DFT results

AuNiNb₆ (space group #200); DFT-r2SCAN; density of states N(E) averaged over approximately EF ± 0.2 eV: 1.280 states/eV per atom